Calculated properties

## hexagonal CaAgAs in #189
PBE+D3(BJ) results
lowest optical phonon at the zone centre (negative if imaginary): 80.48 cm⁻¹

## trigonal InAlAsBi in #156
r2SCAN results
lowest optical phonon at the zone centre (negative if imaginary): 31.97 cm⁻¹

## RbSnF3 in Pm-3m, on the lattice of CsSnF3
PBEsol results
lowest optical phonon at the zone centre (negative if imaginary): -180.5 cm⁻¹

## rhombohedral InAlO3 in #160
PBE results
lowest optical phonon at the zone centre (negative if imaginary): 178.0 cm⁻¹

## monoclinic ordered Hf0.125Ti0.875Si0.875Ge0.125 in #6
PET-OMat-S (machine-learned potential) results
lowest optical phonon at the zone centre (negative if imaginary): 102.8 cm⁻¹

## hexagonal LaCl3 in P63/m
PBE results
lowest optical phonon at the zone centre (negative if imaginary): 76.39 cm⁻¹

## tetragonal InGa2PAs2 in #119
MACE-MPA-0 (machine-learned potential) results
lowest optical phonon at the zone centre (negative if imaginary): 60.71 cm⁻¹

## GeSi5 in I-4m2, at 4 GPa
PBEsol results
lowest optical phonon at the zone centre (negative if imaginary): 99.67 cm⁻¹

## tetragonal BaFI in #129, lattice fixed to that of BaFBr
PBEsol results
lowest optical phonon at the zone centre (negative if imaginary): 76.13 cm⁻¹
mean electronic relative permittivity: 4.250
long-wavelength refractive index (mean over directions): 2.062
birefringence (extraordinary less ordinary index): -0.055

## hexagonal diamond silicon in #194, +1.2% biaxial strain parallel to (0001)
spline MEAM (force field) results
lowest optical phonon at the zone centre (negative if imaginary): 160.2 cm⁻¹

## CuPt-ordered Ga2PAs in R3m, +3% uniaxial strain along [0001]
PBEsol results
lowest optical phonon at the zone centre (negative if imaginary): 69.68 cm⁻¹

## hexagonal WZrSe4 in #187
GFN1-xTB (tight binding) results
lowest optical phonon at the zone centre (negative if imaginary): 16.95 cm⁻¹

## NaSnP in P63mc
PET-MAD-S 1.6 (machine-learned potential) results
lowest optical phonon at the zone centre (negative if imaginary): 49.96 cm⁻¹

## LaIrSi3 in I4mm, -2.25% biaxial strain in the (110) plane
PBEsol results
lowest optical phonon at the zone centre (negative if imaginary): 112.6 cm⁻¹

## WSeTe, isolated sheet, biaxially strained in plane by +2%
PBE results
lowest optical phonon at the zone centre (negative if imaginary): 134.6 cm⁻¹

## monoclinic ordered CdSiS1.5Te1.5 in #12
LDA results
lowest optical phonon at the zone centre (negative if imaginary): -147.1 cm⁻¹